First-principles data

formula  system  method  remark  ¹¹⁵In C_Q [MHz]
amorphous InGaZnO$_{4}$ with a low mass density of 5.53 g cm⁻³  In atom (bonded to 5 O at 2.05 to 2.59 Å), quenched structure 7, no defects  r2SCAN with semicore states  such values missed their lab check, which had only other elements; a learned potential made the glass  -241